Y,Ta-codoped polar orthorhombic ZrO2 (Pca2₁) with 6.25% Y and 6.25% Ta on the cation sites, (001) layer under equibiaxial strain of +2%, one Zr28Y2Ta2O64 special quasi-random cell, domain-wall-free polarization reversal through the tetragonal phase | r2SCAN+rVV10 (remark: not checked against measurements; the tetragonal structure is no minimum here, so the path may pass by others) | total energy change on polarization reversal with the dopant configuration frozen: -3.9 meV per formula unit | c-axis spontaneous polarization, half the polarization change on switching: 44.3 μC/cm2
polar orthorhombic (Pca21) ZrO2 with Gd on 6.25% of the cation sites and Ta on 6.25% of the cation sites, stress-free, one quasi-random Zr28Gd2Ta2O64 cell, uniform polarization reversal through the tetragonal structure | DFT-LDA (remark: not checked against measurements) | total energy change on polarization reversal with the dopant configuration frozen: -4.0 meV per formula unit | c-axis spontaneous polarization, half the polarization change on switching: 55.6 μC/cm2
polar orthorhombic HfO2 (space group 29) with a cation-site Ce fraction of 6.25%, film orientation (111), biaxial strain +2%, one Hf30Ce2O64 SQS, switching path: uniform, polar ↔ spacer layer swap | DFT-LDA (remark: not checked against measurements) | total energy change on polarization reversal with the dopant configuration frozen: 0.0 meV per formula unit | c-axis spontaneous polarization, half the polarization change on switching: 49.6 μC/cm2
polar o-Hf0.5Zr0.5O2 with 3.12% of the cations replaced by Ca and 1.56% of the O sites left vacant as compensation, (001) layer under equibiaxial strain of +3%, one Zr16Hf15CaO63 special quasi-random cell, domain-wall-free polarization reversal through the tetragonal phase | DFT-LDA (remark: not checked against measurements; the tetragonal structure is no minimum here, so the path may pass by others) | total energy change on polarization reversal with the dopant configuration frozen: 10.7 meV per formula unit | c-axis spontaneous polarization, half the polarization change on switching: 42.6 μC/cm2
orthorhombic (oIII, Pca2_1) Hf0.75Zr0.25O2 with 3.12% of its oxygen sites left vacant without charge compensation, zero external stress, one special quasi-random Hf24Zr8O62 cell, domain-wall-free switching with interchange of the spacer and polar layers | DFT-LDA (remark: not checked against measurements; an electronic state is unsure) | total energy change on polarization reversal with the dopant configuration frozen: 14.1 meV per formula unit
wurtzite AlN with Sc on 41.7% of the cation sites, stress-free, one quasi-random Al28Sc20N48 cell, uniform polarization reversal through the layered hexagonal structure | DFT-LDA (remark: not checked against measurements) | total energy change on polarization reversal with the dopant configuration frozen: -2.4 meV per formula unit
wurtzite Al0.75Sc0.25N doped with 8.33% B on the cation sites, (0001) thin film, in-plane biaxial strain 0%, one Al32Sc12B4N48 quasirandom supercell, homogeneous ferroelectric switching along the path through the planar h-BN-like configuration | r2SCAN meta-GGA (remark: not checked against measurements) | total energy change on polarization reversal with the dopant configuration frozen: 12.4 meV per formula unit
polar orthorhombic (Pca21) Hf0.5Zr0.5O2 with Pb on 3.12% of the cation sites and compensating vacancies on 1.56% of the O sites, stress-free, one quasi-random Zr16Hf15PbO63 cell, uniform polarization reversal with the polar and spacer layers swapping roles | r2SCAN meta-GGA (remark: not checked against measurements) | total energy change on polarization reversal with the dopant configuration frozen: 23.1 meV per formula unit | c-axis spontaneous polarization, half the polarization change on switching: 47.7 μC/cm2
Zr-doped Pca21 HfO2, 50% of cation sites, with (100)-layered dopants occupying adjacent cation planes in sequence, homogeneous switching via polar/spacer layer exchange, stress-free Hf16Zr16O64 cell | r2SCAN meta-GGA (remark: not checked against measurements) | total energy change on polarization reversal with the dopant configuration frozen: 0.0 meV per formula unit | c-axis spontaneous polarization, half the polarization change on switching: 52.1 μC/cm2
La,F-codoped polar orthorhombic Hf0.5Zr0.5O2 (Pca2₁) with La on 6.25% of cation sites and F on 3.12% of anion sites, zero external stress, one special quasi-random Hf15Zr15La2O62F2 cell, domain-wall-free switching with interchange of the spacer and polar layers | DFT (PBEsol) (remark: not checked against measurements) | total energy change on polarization reversal with the dopant configuration frozen: 31.3 meV per formula unit | c-axis spontaneous polarization, half the polarization change on switching: 49.2 μC/cm2
polar orthorhombic (Pca21) HfO2 with Ta on 12.5% of the cation sites and N on 6.25% of the anion sites, stress-free, one quasi-random Hf28Ta4O60N4 cell, uniform polarization reversal with the polar and spacer layers swapping roles | DFT-LDA (remark: not checked against measurements) | total energy change on polarization reversal with the dopant configuration frozen: 42.3 meV per formula unit | c-axis spontaneous polarization, half the polarization change on switching: 59.9 μC/cm2
polar o-HfO2 with 3.12% of the cations replaced by Mg and 1.56% of the O sites left vacant as compensation, film orientation (111), biaxial strain +2%, one Hf31MgO63 SQS, switching path: uniform, polar ↔ spacer layer swap | DFT-LDA (remark: not checked against measurements) | total energy change on polarization reversal with the dopant configuration frozen: 14.0 meV per formula unit | c-axis spontaneous polarization, half the polarization change on switching: 49.0 μC/cm2
polar orthorhombic (Pca21) Hf0.5Zr0.5O2 with Ga on 3.12% of the cation sites and F on 1.56% of the anion sites, stress-free, one quasi-random Zr16Hf15GaO63F cell, uniform polarization reversal with the polar and spacer layers swapping roles | DFT (PBEsol) (remark: not checked against measurements) | total energy change on polarization reversal with the dopant configuration frozen: 15.3 meV per formula unit | c-axis spontaneous polarization, half the polarization change on switching: 51.5 μC/cm2
Sc,Nb-codoped polar orthorhombic HfO2 (Pca2₁) with 6.25% Sc and 6.25% Nb on the cation sites, zero external stress, one special quasi-random Hf28Sc2Nb2O64 cell, domain-wall-free switching with interchange of the spacer and polar layers | r2SCAN+rVV10 (remark: not checked against measurements) | total energy change on polarization reversal with the dopant configuration frozen: 1.2 meV per formula unit | c-axis spontaneous polarization, half the polarization change on switching: 54.5 μC/cm2
polar o-Hf0.5Zr0.5O2 with 6.25% of the cations replaced by Ga and 1.56% of the O sites left vacant as compensation, film orientation (001), biaxial strain 0%, one Hf15Zr15Ga2O63 SQS, switching path: uniform, polar ↔ spacer layer swap | r2SCAN meta-GGA (remark: not checked against measurements) | total energy change on polarization reversal with the dopant configuration frozen: 19.9 meV per formula unit | c-axis spontaneous polarization, half the polarization change on switching: 42.9 μC/cm2
Lu,Ta-codoped polar orthorhombic Hf0.5Zr0.5O2 (Pca2₁) with 12.5% Lu and 12.5% Ta on the cation sites, zero external stress, one special quasi-random Hf12Zr12Lu4Ta4O64 cell, domain-wall-free switching with interchange of the spacer and polar layers | r2SCAN+rVV10 (remark: not checked against measurements) | total energy change on polarization reversal with the dopant configuration frozen: -6.0 meV per formula unit | c-axis spontaneous polarization, half the polarization change on switching: 53.6 μC/cm2